TiPdPtCu in I-4m2
functional: r2SCAN
computed energy band gap: 0.0 eV

Si19Te8 in R3c
functional: r2SCAN
K: 73.6 GPa

CsLiSe in P4/nmm, tetragonal
functional: r²SCAN+rVV10
V/N: 28 A^3/atom

P₂YZr in R-3m, rhombohedral
functional: r2SCAN
4d-projected local density of states at the Fermi level per eV per yttrium atom: 0.34
4d-projected local density of states at the Fermi level per eV per zirconium atom: 0.88
3p-projected local density of states at the Fermi level per eV per phosphorus atom: 0.12

Ac₂LaO₆Rb₃ in C2/m, monoclinic
functional: r2SCAN
Ac 6d electron count per atom (filled states): 1.2
occupied Ac 6d band center relative to the valence band maximum: -1.43 eV
Ac 5f electron count per atom (filled states): 0.5
occupied Ac 5f band center relative to the valence band maximum: -0.93 eV
O 2p electron count per atom (filled states): 4.9
occupied O 2p band center relative to the valence band maximum: -0.98 eV

Ru₂YZr in P4/mmm, tetragonal
functional: r2SCAN
mean Bader atomic volume of yttrium: 13.4 Å³
mean Bader atomic volume of zirconium: 14.0 Å³
mean Bader atomic volume of ruthenium: 22.9 Å³

F₄GaIn in Cmcm, orthorhombic
functional: r2SCAN
In-site V_zz: 1.36 ×10²¹ V/m²
asymmetry parameter η of the In EFG tensor: 0.46
magnitude of C_Q(In): 25.4 MHz
highest In NQR frequency: 4.15 MHz
Ga-site V_zz: -6.33 ×10²¹ V/m²
asymmetry parameter η of the Ga EFG tensor: 0.02

Ga₃La₂Pd in P6₃/mmc, hexagonal
functional: r2SCAN
color coordinate L*: 83
color coordinate a*: -2
b* value: 2
metric chroma C*_ab: 3

Cu3O2(PO4) in Cmc21
functional: r2SCAN
electron effective mass along the c axis: 1.2 mₑ
m_e* along a: 25 mₑ

F₈Na₂Zn₃ in C2/m, monoclinic
functional: r2SCAN
Zn 3d electron count per atom (filled states): 10
occupied Zn 3d band center relative to the valence band maximum: -2.85 eV
F 2p electron count per atom (filled states): 5.8
occupied F 2p band center relative to the valence band maximum: -2.44 eV

Br₃NTh₂ in C2/m, monoclinic
functional: r²SCAN+rVV10 shifted to the HSE06 gap
n_∞: 2.97
clamped-ion dielectric permittivity ε(∞): 8.83
real part of the complex refractive index at 589 nm: 2.57
long-wavelength birefringence: 0.410
Δn(589 nm): 1.252
photon energy hν at the 1 per micron onset of direct absorption: 0.85 eV

Ga₂La₂Mg₃ in C2/m, monoclinic
functional: r2SCAN
Ga 4p electron count per atom (filled states): 2.7
DOS-weighted average of E − E_F over occupied Ga 4p states: -1.75 eV